compound & space group & method & remark & atomic volume [Å3/atom] \\
\hline
Ta3AgAu & I4mm & GGA-PBEsol & doubtful: it relaxed to a cell whose proportions differ from the given one's by over 8% & 17.2 \\